First-principles data

According to LAK on r2SCAN geometries, an O atom (bonded to 3 In and 1 Zn at 2.01 to 2.42 Å) in low-density amorphous structure of InGaZnO4 at 5.53 grams per cubic centimetre (quenched, defect-free, sample ID 8) (remark: such values missed their lab check; a learned potential made the glass) has a ¹⁷O NMR quadrupolar coupling parameter C_Q of -1.78 MHz.